crystal & space group & theory & remark & Ni$_{5}$PbAs–Ni$_{5}$SiAs mixing energy (P4/mmm endmembers as reference) [meV per atom] \\
\hline
Ni$_{10}$PbSiAs$_{2}$ & I4/mmm, #139 & vdW-DF & doubtful: it includes the strain energy of another functional's geometry & 19.95 \\